First-principles data

MgBeSn2As4 [I-4]
functional: r²SCAN+rVV10 shifted to the HSE06 gap
refractive index in the long-wavelength limit: 3.25
electronic dielectric constant: 10.6
refractive index n (λ = 589 nm): 3.91
long-wavelength birefringence: 0.051
birefringence Δn at 589 nm: 0.093
direct absorption edge (α = 1 μm⁻¹): 1.35 eV

Ta6Al8O27F [P1, triclinic]
functional: r²SCAN shifted to the HSE06 gap
refractive index in the long-wavelength limit: 2.13
electronic dielectric constant: 4.54
refractive index n (λ = 589 nm): 1.82
long-wavelength birefringence: 0.070
birefringence Δn at 589 nm: 0.093
direct absorption edge (α = 1 μm⁻¹): 1.41 eV

Tl4Mg3MnF12 [Im-3m]
functional: r²SCAN+U shifted to the HSE06 gap
refractive index in the long-wavelength limit: 1.76
electronic dielectric constant: 3.08
refractive index n (λ = 589 nm): 1.78
constringence: 38
direct absorption edge (α = 1 μm⁻¹): 5.50 eV
calculated onset energy in excess of the band gap E_g: 0.56 eV

CaZn2P2O8 [P-1, triclinic]
functional: r²SCAN shifted to the HSE06 gap
refractive index in the long-wavelength limit: 1.63
electronic dielectric constant: 2.67
refractive index n (λ = 589 nm): 1.65
long-wavelength birefringence: 0.032
birefringence Δn at 589 nm: 0.033
constringence: 71

Ta6Th2O19 [P63/mcm, hexagonal]
functional: r²SCAN shifted to the HSE06 gap
refractive index in the long-wavelength limit: 2.13
electronic dielectric constant: 4.55
refractive index n (λ = 589 nm): 2.19
long-wavelength birefringence: 0.039
birefringence Δn at 589 nm: 0.043
constringence: 30

BaFe2Nb2(PO4)6 [P21/c]
functional: r²SCAN+U shifted to the HSE06 gap
refractive index in the long-wavelength limit: 1.78
electronic dielectric constant: 3.16
refractive index n (λ = 589 nm): 1.82
long-wavelength birefringence: 0.017
birefringence Δn at 589 nm: 0.018
constringence: 24

AuCaP [Pnma, orthorhombic]
functional: r²SCAN shifted to the HSE06 gap
refractive index in the long-wavelength limit: 3.45
electronic dielectric constant: 11.9
refractive index n (λ = 589 nm): 4.47
long-wavelength birefringence: 0.988
birefringence Δn at 589 nm: 1.117
direct absorption edge (α = 1 μm⁻¹): 1.26 eV

PuPm2Sr3N6 [C2/m, monoclinic]
functional: r²SCAN shifted to the HSE06 gap
refractive index in the long-wavelength limit: 2.78
electronic dielectric constant: 7.75
refractive index n (λ = 589 nm): 2.96
long-wavelength birefringence: 0.220
birefringence Δn at 589 nm: 0.389
direct absorption edge (α = 1 μm⁻¹): 1.54 eV

NH4SbO2 [P21/c, monoclinic]
functional: r²SCAN+rVV10 shifted to the HSE06 gap
refractive index in the long-wavelength limit: 1.89
electronic dielectric constant: 3.58
refractive index n (λ = 589 nm): 1.95
long-wavelength birefringence: 0.128
birefringence Δn at 589 nm: 0.151
constringence: 23

MoCs3F8 [I-42m, tetragonal]
functional: r²SCAN+U shifted to the HSE06 gap
refractive index in the long-wavelength limit: 1.61
electronic dielectric constant: 2.59
refractive index n (λ = 589 nm): 1.63
long-wavelength birefringence: 0.021
birefringence Δn at 589 nm: 0.022
constringence: 51

Rb3BAsP [Cc, monoclinic]
functional: r²SCAN+rVV10 shifted to the HSE06 gap
refractive index in the long-wavelength limit: 2.16
electronic dielectric constant: 4.67
refractive index n (λ = 589 nm): 2.42
long-wavelength birefringence: 0.599
birefringence Δn at 589 nm: 0.962
direct absorption edge (α = 1 μm⁻¹): 2.65 eV

HgNa4Sb2 [R-3m, rhombohedral]
functional: r²SCAN+rVV10 shifted to the HSE06 gap
refractive index in the long-wavelength limit: 2.65
electronic dielectric constant: 7.03
refractive index n (λ = 589 nm): 3.41
long-wavelength birefringence: 0.953
birefringence Δn at 589 nm: 2.006
direct absorption edge (α = 1 μm⁻¹): 1.82 eV

IrPuCaO6 [P-31c, trigonal]
functional: r²SCAN shifted to the HSE06 gap
refractive index in the long-wavelength limit: 3.78
electronic dielectric constant: 14.3
long-wavelength birefringence: 2.059
birefringence Δn at 589 nm: 1.960
direct absorption edge (α = 1 μm⁻¹): 0.96 eV
calculated onset energy in excess of the band gap E_g: 0.00 eV

AgBF4 [Cmcm, orthorhombic]
functional: r²SCAN shifted to the HSE06 gap
refractive index in the long-wavelength limit: 1.44
electronic dielectric constant: 2.06
refractive index n (λ = 589 nm): 1.44
long-wavelength birefringence: 0.011
birefringence Δn at 589 nm: 0.011
constringence: 95

Mg2PoSe [I-42d, tetragonal]
functional: r²SCAN shifted to the HSE06 gap + spin-orbit coupling
refractive index in the long-wavelength limit: 2.36
electronic dielectric constant: 5.55
refractive index n (λ = 589 nm): 2.63
long-wavelength birefringence: 0.000
birefringence Δn at 589 nm: 0.004
direct absorption edge (α = 1 μm⁻¹): 2.02 eV

C2H6ClCuN7 [P21/c, monoclinic]
functional: r²SCAN+rVV10 shifted to the HSE06 gap
refractive index in the long-wavelength limit: 1.85
electronic dielectric constant: 3.44
refractive index n (λ = 589 nm): 1.92
long-wavelength birefringence: 0.502
birefringence Δn at 589 nm: 0.572
direct absorption edge (α = 1 μm⁻¹): 2.80 eV

Ta2TiMg2O8 [C2/c, monoclinic]
functional: r²SCAN+U shifted to the HSE06 gap
refractive index in the long-wavelength limit: 2.17
electronic dielectric constant: 4.70
refractive index n (λ = 589 nm): 2.03
long-wavelength birefringence: 0.036
birefringence Δn at 589 nm: 0.415
direct absorption edge (α = 1 μm⁻¹): 1.50 eV

In2LaKBr6 [R3, rhombohedral]
functional: r²SCAN+rVV10 shifted to the HSE06 gap
refractive index in the long-wavelength limit: 1.92
electronic dielectric constant: 3.69
refractive index n (λ = 589 nm): 1.99
long-wavelength birefringence: 0.031
birefringence Δn at 589 nm: 0.035
constringence: 18

C20H18F8I2N4O2 [P-1, triclinic]
functional: r²SCAN+rVV10 shifted to the HSE06 gap
refractive index in the long-wavelength limit: 1.72
electronic dielectric constant: 2.97
refractive index n (λ = 589 nm): 1.76
long-wavelength birefringence: 0.342
birefringence Δn at 589 nm: 0.387
constringence: 27

FeCaF5 [P21/c, monoclinic]
functional: r²SCAN+U shifted to the HSE06 gap
refractive index in the long-wavelength limit: 1.48
electronic dielectric constant: 2.19
refractive index n (λ = 589 nm): 1.50
long-wavelength birefringence: 0.021
birefringence Δn at 589 nm: 0.024
constringence: 48

ScK3Si2O7 [P63/mmc, hexagonal]
functional: r²SCAN shifted to the HSE06 gap
refractive index in the long-wavelength limit: 1.64
electronic dielectric constant: 2.69
refractive index n (λ = 589 nm): 1.66
long-wavelength birefringence: 0.000
birefringence Δn at 589 nm: 0.000
constringence: 54

Pd2KS3 [R-3m, rhombohedral]
functional: r²SCAN shifted to the HSE06 gap
refractive index in the long-wavelength limit: 2.91
electronic dielectric constant: 8.48
refractive index n (λ = 589 nm): 4.18
long-wavelength birefringence: 0.656
birefringence Δn at 589 nm: 1.925
direct absorption edge (α = 1 μm⁻¹): 1.84 eV

AlIn3As4 [P-43m, cubic]
functional: r²SCAN+rVV10 shifted to the HSE06 gap
refractive index in the long-wavelength limit: 3.22
electronic dielectric constant: 10.4
refractive index n (λ = 589 nm): 3.67
direct absorption edge (α = 1 μm⁻¹): 1.09 eV
calculated onset energy in excess of the band gap E_g: 0.05 eV
direct absorption edge (α = 10 μm⁻¹): 2.45 eV

C20H16Cu2N4O21V8 [P-1]
functional: r²SCAN+rVV10 shifted to the HSE06 gap
refractive index in the long-wavelength limit: 2.04
electronic dielectric constant: 4.17
refractive index n (λ = 589 nm): 2.36
long-wavelength birefringence: 0.268
birefringence Δn at 589 nm: 0.898
direct absorption edge (α = 1 μm⁻¹): 2.02 eV

Cu3Rb2F8 [C2/m, monoclinic]
functional: r²SCAN shifted to the HSE06 gap
refractive index in the long-wavelength limit: 1.44
electronic dielectric constant: 2.08
refractive index n (λ = 589 nm): 1.45
long-wavelength birefringence: 0.059
birefringence Δn at 589 nm: 0.063
constringence: 70

CrGa2S4 [P-1, triclinic]
functional: r²SCAN+rVV10 shifted to the HSE06 gap
refractive index in the long-wavelength limit: 2.96
electronic dielectric constant: 8.76
refractive index n (λ = 589 nm): 2.35
long-wavelength birefringence: 0.844
birefringence Δn at 589 nm: 0.289
direct absorption edge (α = 1 μm⁻¹): 0.90 eV

Rb4FrBr5 [Immm, orthorhombic]
functional: r²SCAN+rVV10 shifted to the HSE06 gap
refractive index in the long-wavelength limit: 1.61
electronic dielectric constant: 2.60
refractive index n (λ = 589 nm): 1.64
long-wavelength birefringence: 0.002
birefringence Δn at 589 nm: 0.002
constringence: 38

Li2USn3Se6 [C2/m]
functional: r²SCAN+rVV10 shifted to the HSE06 gap
refractive index in the long-wavelength limit: 3.11
electronic dielectric constant: 9.67
refractive index n (λ = 589 nm): 3.55
long-wavelength birefringence: 0.216
birefringence Δn at 589 nm: 0.294
direct absorption edge (α = 1 μm⁻¹): 1.58 eV

SnCs2As2Se9 [P21, monoclinic]
functional: r²SCAN+rVV10 shifted to the HSE06 gap
refractive index in the long-wavelength limit: 2.60
electronic dielectric constant: 6.73
refractive index n (λ = 589 nm): 2.97
long-wavelength birefringence: 0.324
birefringence Δn at 589 nm: 0.439
direct absorption edge (α = 1 μm⁻¹): 1.75 eV

Ga2CaTe4 [I-4, tetragonal]
functional: r²SCAN+rVV10 shifted to the HSE06 gap
refractive index in the long-wavelength limit: 2.76
electronic dielectric constant: 7.64
refractive index n (λ = 589 nm): 3.10
long-wavelength birefringence: 0.243
birefringence Δn at 589 nm: 0.286
direct absorption edge (α = 1 μm⁻¹): 2.57 eV

NpLiRb2S4 [P2/m, monoclinic]
functional: r²SCAN+rVV10 shifted to the HSE06 gap
refractive index in the long-wavelength limit: 2.35
electronic dielectric constant: 5.54
refractive index n (λ = 589 nm): 3.54
long-wavelength birefringence: 0.373
birefringence Δn at 589 nm: 2.547
direct absorption edge (α = 1 μm⁻¹): 1.85 eV

Mg2B2O5 [P1, triclinic]
functional: r²SCAN shifted to the HSE06 gap
refractive index in the long-wavelength limit: 1.61
electronic dielectric constant: 2.58
refractive index n (λ = 589 nm): 1.62
long-wavelength birefringence: 0.077
birefringence Δn at 589 nm: 0.079
constringence: 76
measured: Mg2B2O5 (suanite, P21/c): refractive index 1.639 (at 589 nm, biaxial crystal)